Simulation summary

r2SCAN gives tetragonal CaNb$_{16}$O$_{40}$ (space group I4/mmm, tetragonal) an E$_f$ of -2.90 eV per atom. r2SCAN gives orthorhombic MgBO$_2$F (space group Cmc2$_1$, orthorhombic) an E$_f$ of -2.99 eV per atom. r2SCAN predicts that Ba2ScInSe5 (space group Cmc21) has an E$_f$ of -1.85 eV per atom. r2SCAN+rVV10 predicts that monoclinic RhTiS$_3$ (space group P2$_1$/m, monoclinic) has an E$_f$ of -1.12 eV per atom.